First-principles data

BEEF-vdW predicts that a (100)-oriented KMnCl3 surface (P4/mbm) (6.9-Å-thick slab) (remark: not the ground state; doubtful: it includes the strain energy of another functional's geometry) has a surface energy σ of 0.18 J/m².